r²SCAN predicts that a Ga atom (bonded to 4 O; 3.94 Å from the defect) at an O vacancy (charge 0; the missing O was bonded to 1 In and 2 Ga; nearest metals Ga at 1.5 Å, Ga at 1.6 Å, In at 2.3 Å, In at 3.5 Å and Ga at 3.6 Å) in non-crystalline In-Ga oxide of metal composition In:Ga = 1:1 (remark: such values missed their lab check; a learned potential made the glass; includes a lasting rearrangement of the glass; the sign means little, as η is near 1) has a NQCC C_Q for Ga-71 of 6.8 MHz and an asymmetry parameter η of the electric field gradient tensor of 0.93.
PBE0-D3(BJ)//ωB97X-D3(BJ) gives the gas-phase dissociative electron attachment e⁻ + SiMe2I → SiMe2⁻ + I (remark: not checked against measurements) a reaction threshold energy from thermochemistry at 0 K of 2.05 eV.
r²SCAN predicts that B20 CoSi has a cell length a of 4.382 angstrom. In the lab, it shows a = 4.444 Å (B20).
HSE06-D3(BJ)//r²SCAN+rVV10 gives the reaction SiMe3Cl → SiMe3* + Cl* (SiMe3Cl = chlorotrimethylsilane) on amorphous HfO2 with 6.7 OH per nm² (1.19 nm² cell) (remark: r2SCAN+rVV10 missed its lab check on barriers; a lower path may exist; one patch of a glass that a learned potential made) a barrier height measured from the adsorbed state of 1.01 eV and an E_TS relative to the separated reactants of -0.02 eV.